compound	symmetry	case	functional	remark	surface energy per unit area [J/m^2]
ZrTaC(1 1 0)	C2/m, #12	film 9.1 angstroms in thickness	SG4	doubtful: it includes the strain energy of another functional's geometry	3.0
ordered In0.6Ga0.4P0.8Sb0.2(11-20)	R3m, #160	film 8.2 angstroms in thickness	HSE06	doubtful: it includes the strain energy of another functional's geometry	0.5
TiCoNiCu(1 1 0)	P4mm, #99	film 6.3 angstroms in thickness	mBEEF	doubtful: it includes the strain energy of another functional's geometry	2.0
Pb3CdSnTe5	Cm	(010) surface, 6.7 Å film	PET-OMat-S (machine-learned potential)	-	0.3
Ru2Pt3(10-11)	R-3m, #166	film 9.4 angstroms in thickness	HSEsol	doubtful: it includes the strain energy of another functional's geometry	2.8
Mn3Ni2	P4/mmm	(110) surface, 7.8 Å film	r2SCAN+rVV10	doubtful: it includes the strain energy of another functional's geometry	2.1
TaNb2W3(1 1 0)	P4/mmm, #123	film 6.8 angstroms in thickness	optPBE-vdW	doubtful: it includes the strain energy of another functional's geometry	2.9
ordered Sc0.2In0.6Al0.2N(1 0 0)	Imm2, #44	film 6.9 angstroms in thickness	r²SCAN	-	1.5
MnNi3	R-3m	(0001) surface, 4.0 Å film	PET-OMat-S (machine-learned potential)	-	2.0
CrPdP(10-10)	P-62m, #189	film 10.9 angstroms in thickness	PBEsol	-	1.5
In2BP3(1 0 0)	I-4m2, #119	film 5.6 angstroms in thickness	r²SCAN	-	0.7
WB4(10-10)	P63/mmc, #194	film 5.1 angstroms in thickness	r²SCAN	-	2.8